suspended 4-cation-layer-thick TiO2 membrane cut parallel to the (101) plane of anatase (I41/amd), 2×1 cell, with 2 × (O added as a peroxide) on each face per 39 Å² cell by r2SCAN+rVV10 (remark: not checked against measurements) → surface stress component parallel to the 7.55 Å lattice vector (positive = tensile) 0.37 N/m, surface stress component perpendicular to the 7.55 Å axis (positive in tension) -0.53 N/m, magnitude of the shear component of the surface stress along the 7.55 Å axis 0.00 N/m